Task: estimate the transition-state theory on r2SCAN+rVV10 (no better than guessing on published processes) result for the initial uptake of HfCl4 with no inhibitor on bare Cu(111) versus α-cristobalite SiO2(101) with 4.9 NH2 per nm² (precursor pressure at the surface 10 Pa) (remark: this method missed its lab check on sticking probabilities; first steps on ideal surfaces, not a film's selectivity; the limits are for a further step that takes 1 s or no time; the slab has a lower form; this approach missed its lab check on selectivity; uptake on aminated cristobalite may be too high).
Answer: lower limit of log10 of the uptake rate on Cu(111) over that on aminated cristobalite (150 °C) -3.0, lower limit of log10 of the uptake rate on Cu(111) over that on aminated cristobalite (250 °C) -4.8, lower limit of log10 of the uptake rate on Cu(111) over that on aminated cristobalite (350 °C) -5.7, upper limit of log10 of the uptake rate on Cu(111) over that on aminated cristobalite (150 °C) 0.0, upper limit of log10 of the uptake rate on Cu(111) over that on aminated cristobalite (250 °C) 0.7 and upper limit of log10 of the uptake rate on Cu(111) over that on aminated cristobalite (350 °C) 1.5